CuNb₅ (#65), (112)-oriented surface | r2SCAN | work function 4.19 eV
LaSr₂SbO₆ (#14) | an estimate of Ce³⁺'s light (r2SCAN+U ΔSCF and a learned potential's force constants, scaled to measurement) | estimated energy of Ce³⁺'s 5d-4f emission 2.73 eV
Ni₃LaB (#74) | r2SCAN | surface energy of the lowest termination of the easiest face at the B-rich limit 1.15 J/m²
FeAlO₅P (#14), gap: HSE06, wavelength: 589, thickness: 500 | r2SCAN+U with independent particles and HSE06's gap, where absorption reaches 1 per μm (remark: 0.60 eV above the gap) | photon energy at which absorption reaches 1 per μm 4.54 eV
Rh₁₂Ca₂Si₇ (#174) | r2SCAN | spin polarisation of the current, negative for the minority spin 0.00 % | lowest plasma frequency of any direction 1.77 eV | highest plasma frequency of any direction 2.30 eV | resistivity times mean free path 30.8 10⁻¹⁶ Ω m² | resistivity times mean free path, along the best axis 19.8 10⁻¹⁶ Ω m² | resistivity times mean free path, along the worst axis 42.6 10⁻¹⁶ Ω m²
Be₂Si₂As₃P (#5) | r2SCAN | bulk modulus 88 GPa
BaSCNCl (#11) | r2SCAN | magnetic moment 0.00 μB per atom
AgScS2 (R3m) | r2SCAN+rVV10 | bulk modulus 77 GPa
TiCa₁₆Ge₁₅N₃₂ (#82) | a learned potential, harmonic, on a structure that the potential relaxed and DFT didn't | lowest optical phonon at Γ (negative if imaginary) by a learned potential -32 cm⁻¹ | highest phonon at Γ without the LO shift by a learned potential 829 cm⁻¹ | lowest phonon among the waves that double the cell (negative if imaginary) by a learned potential 26 cm⁻¹ | most imaginary phonon (negative, or 0 if there is none) by a learned potential -32 cm⁻¹ | top of the phonon spectrum by a learned potential 871 cm⁻¹
V₂O₁₁Se₂ (#14) | r2SCAN | magnetic moment 0.00 μB per atom
Si₄Se₃ (#59) | r2SCAN | magnetic moment 0.00 μB per atom
Cd₂Ag₃Ba₃ (#63) | r2SCAN | bulk modulus 28 GPa